Computed values

When CuPt-ordered Ga2AsSb (space group R3m) is calculated with PBEsol+D3(BJ), the density of states within about 0.2 eV of the Fermi level is 0.029 states/eV per atom.

We ran HISS+SOC on YZr₂Ni (space group P4mm) and found that its density of states within about 0.2 eV of the Fermi level is 0.478 states/eV per atom and its mean Fermi velocity is 4.426 10⁵ m/s.

We ran DFT (PBEsol) on Rh2PdAl (space group P4/mmm) (on the lattice of Rh2CuAl) and found that its density of states within about 0.2 eV of the Fermi level is 0.859 states/eV per atom and its mean Fermi velocity is 3.179 10⁵ m/s.

We ran optB88-vdW on Ti₂WCu₆ (space group P6/mmm) and found that its density of states within about 0.2 eV of the Fermi level is 0.400 states/eV per atom.